First-principles data

Compound, Space group, System, Method, Magnetic moment [μB per atom]
(100) tetragonal Co-Ni compound Co4Ni5 surface, "I4/mmm, No. 139", 11.0 Å slab, DFT-PBEsol, 1.13
(100) tetragonal manganese germanide MnGe2 surface, "I4/mcm, No. 140", 11.7 Å slab, r2SCAN+rVV10, 0.98